Zr-Ti-Zn compound ZrTiZn4 (F-43m) by DFT (PBEsol) -> N(E) within ~0.2 eV of E_F 0.720 states/eV per atom, degree of spin polarisation around E_F -30.00 %, largest single-site spin moment (m_max) 1.108 μB
Sr-Al-Pt-Pb compound SrAl2PtPb (Fmm2) by DFT (r2SCAN) -> N(E) within ~0.4 eV of E_F 0.320 states/eV per atom
InGaAlN3 (indium gallium aluminum nitride) (P3m1) by DFT (r2SCAN) -> computed electronic band gap 1.2 eV
Ag-Cu compound Ag5Cu (Pmmm) by hybrid DFT (HSE06) -> V/N 17 Å^3/atom
HfTa2WC4 (hafnium tantalum tungsten carbide) (Pmm2) by DFT (PBEsol) -> θ_D from elastic constants 574.4 K
GeNi2SiTi2 (R3m) by DFT (r2SCAN) -> heat of formation -0.8 eV per atom
CHfNTi (Pmn2_1) by DFT (r2SCAN) -> heat of formation -1.1 eV per atom
tetragonal potassium azide (I4/mcm), -1% uniaxial strain along [100] by DFT (r2SCAN) -> minimum optical phonon frequency ω_min at the Γ point (imaginary modes negative) 103.6 cm⁻¹, average high-frequency dielectric constant 2.486, n_avg (long-wavelength limit, mean over directions) 1.577; vs experimental value: unstrained KN3 (I4/mcm): electronic permittivity = 2.3
Ru-Cu compound Ru5Cu3 (P-6m2), on the lattice of Ru5Pt3 by DFT (LDA) -> N(E) within ~0.2 eV of E_F 0.797 states/eV per atom
Ni-Cu-Zn compound Ni2CuZn4 (I4/mmm) by TM -> V/N 13 Å^3/atom
LiBiSSe (R3m) by SCAN+rVV10 -> hole conductivity effective mass (directional harmonic mean) 0.835 m_e
BaO8Si2Sr2Zn (P-3m1), -2.25% biaxial strain in the (11-20) plane by DFT (r2SCAN) -> computed min. direct gap 5.675 eV
Cu3Te2 (P-3m1) by hybrid DFT (HSE06) -> minimum optical phonon frequency ω_min at the Γ point (imaginary modes negative) 72.69 cm⁻¹
GaInSeTe (P3m1) by r²SCAN+D4+SOC -> hole conductivity effective mass (directional harmonic mean) 0.420 m_e
Hf-Mn-Ir-Rh compound HfMnIrRh (F-43m) by DFT (PBEsol) -> θ_D from elastic constants 291.1 K
Cu-In-Sn-Bi compound CuIn2SnBi (P3m1) by DFT (PBEsol) -> V/N 25 Å^3/atom
TaZrSi (tantalum zirconium silicide) (I4/mmm) by DFT (PBEsol) (remark: doubtful: it relaxed to a cell whose proportions differ from the given one's by over 8%) -> computed electronic band gap 0.0 eV
Ba4Cd4Ge3Si (I4mm) by HISS+SOC -> V/N 29 Å^3/atom
AsB4N2P (R3m), +2.4% uniaxial strain along [11-20] by DFT (PBEsol) -> minimum optical phonon frequency ω_min at the Γ point (imaginary modes negative) 151.2 cm⁻¹
Cd4SSeTe2 (Pmm2) by r²SCAN+rVV10 (remark: doubtful: two programs disagree under rVV10) -> V/N 25 Å^3/atom
CaAg3Si (calcium silver silicide) (I4mm) by DFT (PBEsol) -> N(E) within ~0.2 eV of E_F 0.449 states/eV per atom, unscreened plasma energy averaged over polarisation directions 5.426 eV, intraband plasma energy for polarisation parallel to the basal plane 5.174 eV, c-axis unscreened plasma energy 5.897 eV, orientationally averaged ρλ figure of merit 12.29 10⁻¹⁶ Ω m², in-plane ρλ product 12.76 10⁻¹⁶ Ω m²
Mg2CdZnSe4 (magnesium cadmium zinc selenide) (R3m) by MS0 -> V/N 26 Å^3/atom
Ta-V-Co compound Ta2VCo3 (R-3m) by PET-OMat-S (machine-learned potential) -> elastic constant C44 73.55 GPa, highest phonon frequency at q = 0 for the cell used in the calculation 341.9 cm⁻¹, Voigt-Reuss-Hill Poisson ratio ν_VRH 0.302, v_L (polycrystal) 5.227 km s⁻¹, polycrystalline transverse sound velocity 2.786 km s⁻¹, θ_D from elastic constants 392.0 K
W-Ir-Ni compound W2IrNi (Pmm2), -3% uniaxial strain along [100] by hybrid DFT (HSE06) (remark: without LO-TO splitting) -> top zone-centre optical mode 230 cm⁻¹